First-principles data

[DD-RSH-CAM] α-germanium, Mo_i defect: nearest-neighbour distance d_NN of Mo (neighbour: Ge), charge +1 = 2.47 Å, nearest-neighbour distance d_NN of Mo (neighbour: Ge), charge 0 = 2.47 Å